When a freestanding sheet of ScSbSe2Te (isotropic in-plane strain of +2%) is calculated with WC, the lowest optical phonon at the zone centre (negative if imaginary) is 53.86 cm⁻¹.